Within r2SCAN+rVV10, CuTaF₈ (space group P2/c) is found to have a mass density of 5.21 g/cm^3, an energy relative to the most stable decomposition products of 28 meV/atom and an energy of cohesion of 4.70 eV/atom.
The (021) face of NiSO₄ (space group Pnma) was studied in r2SCAN+U, where its E_vac − E_VBM equals 8.14 eV.
BiCoGeO₅ (space group Pbam) was studied in r2SCAN+U+rVV10, where its mass density equals 7.88 g/cm^3 and its energy relative to the most stable decomposition products equals 16 meV/atom.
Ag₃PdGaO₄ (space group P2/m) was studied in r²SCAN, where its volume per atom equals 13.3 A^3/atom.
Cu₇MgO₈ (space group P1̄) was studied in r2SCAN+U+rVV10, where its mass density equals 6.33 g/cm^3.
Within r2SCAN+rVV10, In2TeSe5 (space group P1) is found to have a mass density of 5.47 g/cm^3, an energy relative to the most stable decomposition products of 29 meV/atom and an energy of cohesion of 3.06 eV/atom.
NiMo2O7 (space group Pbcn) was studied in r2SCAN+U+rVV10 (remark: the magnetic order is undecided), where its maximum on-site magnetic moment equals 1.70 μB, its magnetic polarization J equals 0.20 T and its energy of the lowest non-ferromagnetic order relative to the ferromagnetic state equals 0.0 meV per magnetic atom.
SrMn₂Ge (space group P6₃/mmc) was studied in r²SCAN, where its mass density equals 4.85 g/cm^3, its energy relative to the most stable decomposition products equals 248 meV/atom, its energy of cohesion equals 3.21 eV/atom and its N(EF) equals 0.52 per eV per atom.
The (110) face of L12 Fe₃Ga was studied in r²SCAN, where its work function equals 4.13 eV.
Within AFQMC on cohesion (against r2SCAN), BaPbZr2O6 (space group R3) is found to have a cohesive energy correction ΔE_coh from AFQMC of 0.11 eV/atom.
Within r2SCAN+rVV10, IrMo₃Te₅ (space group P1̄) is found to have a mass density of 7.51 g/cm^3, an energy relative to the most stable decomposition products of 48 meV/atom, an energy of cohesion of 4.50 eV/atom and a N(EF) of 0.28 per eV per atom.
Within r²SCAN, K₂Ba₂SCl₄ (space group Pm) is found to have a mass density of 3.03 g/cm^3, an energy relative to the most stable decomposition products of 34 meV/atom and an energy of cohesion of 4.03 eV/atom.
MnSi₂ (space group I4/mmm) was studied in r2SCAN+rVV10, where its enthalpy of formation equals -0.24 eV/atom.
Within r2SCAN+rVV10, GeMoSe₅ (space group P1̄) is found to have a net magnetization of 0.00 μB/atom.
Mg₂P₃I (space group R3̄m) was studied in r²SCAN, where its net magnetization equals 0.00 μB/atom.
Within HSE06, CuCdO2 (space group P2/c) (remark: the magnetic order is undecided) is found to have a maximum on-site magnetic moment of 0.71 μB, a magnetic polarization J of 0.00 T and an energy of the lowest non-ferromagnetic order relative to the ferromagnetic state of -11 meV per magnetic atom.
In the lab, BaB4O7 (monoclinic, P21/c) shows a density of 3.57 g/cm³ (single crystal). BaB4O7 (space group Pmn21) was studied in r²SCAN, where its mass density equals 4.56 g/cm^3, its energy relative to the most stable decomposition products equals -12 meV/atom and its energy of cohesion equals 6.70 eV/atom.
Within r2SCAN+U, MnFeBO4 (space group Pnma) is found to have a mass density of 4.46 g/cm^3 and an energy relative to the most stable decomposition products of 26 meV/atom.
Within r2SCAN+rVV10, AuRhGe₂S₆ (space group Pbcn) is found to have an enthalpy of formation of -0.28 eV/atom.
SrMo₂O₅ (space group Cm) was studied in r²SCAN, where its volume per atom equals 12.0 A^3/atom.
wurtzstannite Cu₂CdGeS₄ (light: lamp, lifetime: 1, gap: HSE06, bands: semilocal) was studied in AMSET (on r2SCAN's bands), where its μe in the photovoltaic cell equals 506.0 cm²/Vs and its hole mobility in the cell equals 31.5 cm²/Vs.
Within r2SCAN+U, LiMn₂O₃ (space group C2/m) is found to have a volume per atom of 9.6 A^3/atom.
defect chalcopyrite ZnAl₂Se₄ was studied in r²SCAN, where its net magnetization equals 0.00 μB/atom.
NbAs₃O₃ (space group P1̄) (NSP calculation) was studied in r2SCAN+rVV10, where its enthalpy of formation equals -1.53 eV/atom.